DFT results

LuAlO₃ in R3m, no. 160
functional: MACE-MPA-0 (machine-learned potential)
lowest optical-branch frequency at the BZ center (negative for an imaginary mode): 166.3 cm⁻¹

willemite-II Si₃N₄
functional: GGA-PBEsol
lowest optical-branch frequency at the BZ center (negative for an imaginary mode): 273.1 cm⁻¹
mean high-frequency relative permittivity: 4.732
directionally averaged long-wavelength refractive index: 2.175
birefringence (ne − no): 0.000
lab value: Si3N4 (amorphous): electronic permittivity = 3.8, refractive index = 2.05

h-MgO in P6₃/mmc, no. 194, -2.4% biaxial strain parallel to (11-20), zero out-of-plane strain
functional: GGA-PBE
lowest optical-branch frequency at the BZ center (negative for an imaginary mode): 292.0 cm⁻¹
mean high-frequency relative permittivity: 2.934
directionally averaged long-wavelength refractive index: 1.713
lab value: unstrained MgO (Fm-3m): electronic permittivity = 2.95 (table mostly at 300 K), refractive index = 1.74 (at 589 nm)

CuInF4 in C2/m, -1.6% biaxial strain in the (001) plane
functional: GGA-PBEsol
remark: doubtful
lowest optical-branch frequency at the BZ center (negative for an imaginary mode): 32.87 cm⁻¹

MoSTe in R3m, +2% uniaxial strain along [1-100], other dimensions held
functional: PET-OMat-S+D3(BJ) (machine-learned potential)
lowest optical-branch frequency at the BZ center (negative for an imaginary mode): 163.7 cm⁻¹

PtIn₂ in Fm-3m, no. 225, in the unit cell of PtSn₂
functional: MACE-MPA-0 (machine-learned potential)
lowest optical-branch frequency at the BZ center (negative for an imaginary mode): 113.2 cm⁻¹

Cd₂MoC₂ in Imm2, no. 44
functional: MACE-MPA-0 (machine-learned potential)
lowest optical-branch frequency at the BZ center (negative for an imaginary mode): 27.14 cm⁻¹

Pb₂HfTiO₆ in Pmm2, no. 25
functional: SevenNet-l3i5 (machine-learned potential)
lowest optical-branch frequency at the BZ center (negative for an imaginary mode): -70.55 cm⁻¹

InGaAlSb3 in Pmm2
functional: PET-OMat-S (machine-learned potential)
lowest optical-branch frequency at the BZ center (negative for an imaginary mode): 33.14 cm⁻¹

SnF₂ in Fm-3m, no. 225, in the unit cell of PbF₂
functional: GGA-PBEsol
lowest optical-branch frequency at the BZ center (negative for an imaginary mode): -66.10 cm⁻¹
mean high-frequency relative permittivity: 3.807
directionally averaged long-wavelength refractive index: 1.951
birefringence (ne − no): 0.000

BaGe in Cmcm
functional: PET-OMat-S (machine-learned potential)
lowest optical-branch frequency at the BZ center (negative for an imaginary mode): 67.44 cm⁻¹

SbBP₂ in P3m1, no. 156
functional: GGA-PBE
lowest optical-branch frequency at the BZ center (negative for an imaginary mode): 72.44 cm⁻¹